{"formula": "4H-SiC", "sg": "P63mc", "case": "F on C's site next to Sc on Si's site, in its lowest form at each charge", "xc": "HSE06", "remark": "a charge isn't stable at this strain; not checked against measurements", "E_form(ε_biax = -2%) − E_form(ε_biax = 0), (001) plane, q = +1, EF = EV [meV]": 643}
{"formula": "rhombohedral LaAlO3", "sg": "R-3c, rhombohedral", "case": "vacancy-Ca pair (V(O)–Ca(La)), lowest-energy configuration for each charge state", "xc": "HSE06", "remark": "rough, as the host's stress is far from linear; it may have changed its form; not checked against measurements", "E_form(ε_biax = -2%) − E_form(ε_biax = 0), (001) plane, q = +1, EF = EV [meV]": -133}